First-principles data

When Ca2Co3Rh2B4 (Fmmm) is calculated with r2SCAN, the Im ε_inter at ħω = 0.5 eV is 27, the Im ε_inter at ħω = 0.75 eV is 28, the Im ε_inter at ħω = 1 eV is 28, the Im ε_inter at ħω = 1.25 eV is 28, the Im ε_inter at ħω = 1.5 eV is 28 and the Im ε_inter at ħω = 2 eV is 19.
We ran r2SCAN on Pb5Zr3Ti2O15 (Cmm2) and found that its electron band mass is 1.40 m_e.
We ran r2SCAN on SrGa₂Si₂ (No. 164) and found that its average Bader volume of Sr is 19.6 Å3, its average Bader volume of Ga is 19.1 Å3 and its average Bader volume of Si is 27.2 Å3.
When C₁₃H₁₈BrNO (No. 4) is calculated with r2SCAN+rVV10, the 2p orbital population per N atom (occupied states) is 3.5, the occupied N 2p band center relative to the valence band maximum is -3.75 eV, the 4p orbital population per Br atom (occupied states) is 5.0 and the occupied Br 4p band center relative to the valence band maximum is -2.32 eV.
When RhNb₃S₆ (No. 182) is calculated with r2SCAN, the principal EFG component Vzz at the Rh site is -1.35 ×10²¹ V/m², the asymmetry parameter of the electric field gradient at Rh is 0.00, the principal EFG component Vzz at the S site is 6.69 ×10²¹ V/m², the asymmetry parameter of the electric field gradient at S is 0.24, the size of the S NMR quadrupolar coupling CQ is 11.2 MHz and the highest nuclear quadrupole resonance frequency of sulfur is 5.67 MHz.
When MnAuZn (No. 107) is calculated with r2SCAN, the net magnetic moment μ is 1.46 μB/atom.
When C₂₂H₂₄Cd₂N₆O₁₄ (No. 2) is calculated with r2SCAN+rVV10, the nearest-neighbour H–O distance is 0.97 angstrom, the nearest-neighbour H–C distance is 1.08 angstrom, the nearest-neighbour C–O distance is 1.25 angstrom, the nearest-neighbour N–C distance is 1.32 angstrom, the closest C–C contact distance is 1.39 angstrom and the nearest-neighbour Cd–O distance is 2.27 angstrom.
We ran r2SCAN+U+rVV10 on CsFe2PdCl8 (C2/m) and found that its E_f is -1.14 eV per atom.
We ran r2SCAN on Fe6CoPt (P4/mmm) and found that its density of states at the Fermi level with spin-orbit coupling is 0.39 per eV per atom and its spin-orbit-corrected cohesive energy E_coh is 4.84 eV per atom.
We ran r2SCAN on MgNiCuIn (No. 216) and found that its stiffness coefficient c11 is 134 GPa, its stiffness coefficient c12 is 94.3 GPa and its stiffness coefficient c44 is 80.0 GPa.
We ran r2SCAN+U on Rb3CeV2O8 (P-3m1) and found that its net magnetic moment μ is 0.07 μB/atom.
We ran r2SCAN on Ca₂IrIn₃ (No. 194) and found that its 5d orbital population per Ir atom (occupied states) is 8.3, its normalized first moment of the occupied Ir 5d projected density of states about EF is -2.01 eV, its 5s orbital population per In atom (occupied states) is 1.2, its normalized first moment of the occupied In 5s projected density of states about EF is -5.82 eV, its 5p orbital population per In atom (occupied states) is 2.6 and its normalized first moment of the occupied In 5p projected density of states about EF is -2.73 eV.
When Y₂CBr₂ (No. 164) is calculated with r2SCAN+rVV10 shifted to the HSE06 gap, the n(0) is 2.58, the optical permittivity ε_opt is 6.66, the index of refraction at 589 nm is 2.55, the Δn (long-wavelength limit) is 0.273, the optical anisotropy Δn (589 nm) is 0.074 and the direct absorption onset at α = 1 μm⁻¹ is 1.65 eV.
We ran r2SCAN on CaSc3Rh4 (R-3m) and found that its ρλ product along the least favorable axis is 14.6 ×10⁻¹⁶ Ω m².
When Sr3Cu2O4F2 (I4/mmm) is calculated with r2SCAN+U, the 3d orbital population per Cu atom (occupied states) is 9.2, the occupied Cu 3d band center relative to the valence band maximum is -3.90 eV, the 2p orbital population per O atom (occupied states) is 5.3, the occupied O 2p band center relative to the valence band maximum is -2.45 eV, the 2p orbital population per F atom (occupied states) is 5.8 and the occupied F 2p band center relative to the valence band maximum is -4.65 eV.
When DyRu₂P₂ (No. 139) is calculated with r2SCAN, the Im ε_inter at ħω = 3 eV is 12 and the Im ε_inter at ħω = 5 eV is 11.
We ran r2SCAN on Ba₅TiN₄F₂ (No. 38) and found that its average Bader volume of Ba is 26.6 Å3, its average Bader volume of Ti is 9.2 Å3, its average Bader volume of N is 19.7 Å3 and its average Bader volume of F is 15.8 Å3.
When Rb3Y3NpS8 (R-3m) is calculated with r2SCAN+rVV10, the E_f is -2.10 eV per atom.
We ran r2SCAN on CrPd₉Cu₂ (No. 123) and found that its principal EFG component Vzz at the Cr site is 0.97 ×10²¹ V/m², its asymmetry parameter of the electric field gradient at Cr is 0.00, its size of the Cr NMR quadrupolar coupling CQ is 3.51 MHz, its highest nuclear quadrupole resonance frequency of chromium is 1.75 MHz, its principal EFG component Vzz at the Cu site is 0.12 ×10²¹ V/m² and its asymmetry parameter of the electric field gradient at Cu is 0.00.
When Ba2Mg2B2TeO10 (Cmce) is calculated with r2SCAN, the ΔE(VB1–VB2) is 0.00 eV.
When NaAg₂AcCl₆ (No. 146) is calculated with HSE06, the calculated band gap Eg is 3.96 eV.
We ran r2SCAN on MgPdGa₄ (No. 63) and found that its reflectivity (450 nm) is 74 %, its reflectivity (550 nm) is 74 %, its reflectivity (633 nm) is 72 % and its reflectivity (650 nm) is 71 %.
We ran r2SCAN+U on Cr4V2O9 (P-3c1) and found that its energy offset ΔE to the next same-spin valence band is 0.00 eV.
We ran r2SCAN on Gd₇Pt₃ (No. 186) and found that its density of states at the Fermi level with spin-orbit coupling is 0.67 per eV per atom.